TlF, (010) film, about 9 Å thick, with K for the outermost Tl by HSE06 => calculated energy gap 4.52 eV
Nb5As4 [I4/m, tetragonal], W on the Nb site (12-fold site), 1 out of 15 by PBEsol => ΔE_sub 0.55 eV
Sr2FeAuO6 [R-3] by HSEsol (remark: not the ground state) => maximum spin magnetic moment on a single atom 4.044 Bohr magnetons
LiCd2GaSeS3 [Cm, monoclinic] by PBEsol => hole effective mass m_h* harmonically averaged over directions 0.446 m₀, G_H 18.12 GPa, VRH Young's modulus 48.56 GPa, highest zone-center phonon frequency of the computed cell 360.0 cm-1, mixing enthalpy with respect to I-42m LiCd2GaS4 and I-42m LiCd2GaSe4 2.653 meV atom⁻¹, VRH Poisson's ratio 0.340